When HfZr2NbO8 (R-3m) is calculated with MACE-MPA-0 (machine-learned potential), the elastic constant C44 is 154.8 GPa, the Poisson's ratio (Hill average) is 0.344, the longitudinal speed of sound in a polycrystal is 7.116 km/s, the transverse speed of sound in a polycrystal is 3.472 km/s and the elastic Debye temperature is 521.1 K.